DFT results

## diffusion of the Sc vacancy along the coincidence interface of Al3Sc(111) with Ti-terminated TiN(111), 1:4 heterointerface supercell, azimuthal angle 0°, misfit strain of -3.4% and -3.4% accommodated in TiN
r²SCAN results
remark: this method missed its lab check; an idealized interface
E_seg relative to the same defect in bulk Al3Sc (negative = bound): 0.11 eV

## diffusion of the Al vacancy along the coincidence interface of Al3Sc(111) with Ru(0001), commensurate 3:13 supercell, rotated 16.1°, with Ru strained 2.7%/2.7%
PBEsol results
remark: the same calculation in r2SCAN missed its lab check; an idealized interface
E_seg relative to the same defect in bulk Al3Sc (negative = bound): -0.01 eV

## diffusion of the Al vacancy along the coincidence interface of Al3Sc(111) with two sheets of graphene, 3:16 surface unit cell match, twist angle 30°, graphene strain 1.8% and 1.8%
r2SCAN+rVV10 results
remark: the same calculation in r2SCAN missed its lab check; an idealized interface
E_seg relative to the same defect in bulk Al3Sc (negative = bound): -0.31 eV

## diffusion of the Al vacancy along the Σ5 (210)[001] symmetric tilt grain boundary in L12 Al3Sc
r²SCAN results
remark: not checked against measurements
E_seg relative to the same defect in bulk Al3Sc (negative = bound): -0.86 eV

## diffusion of the interstitial O along the coincidence interface of Al3Sc(111) with O-terminated α-quartz SiO2(0001), 3:4 heterointerface supercell, azimuthal angle 30°, misfit strain of 1.7% and 1.7% accommodated in SiO2
PBEsol results
remark: the same calculation in r2SCAN missed its lab check; an idealized interface; a lower structure may exist
E_seg relative to the same defect in bulk Al3Sc (negative = bound): -1.93 eV

## diffusion of the Sc vacancy along the coincidence interface of Al3Sc(111) with Ti(0001), matched at 1:4 surface cells, rotated by 0°, Ti strained by -1.6% and -1.6%
r²SCAN results
remark: this method missed its lab check; an idealized interface
E_seg relative to the same defect in bulk Al3Sc (negative = bound): -0.04 eV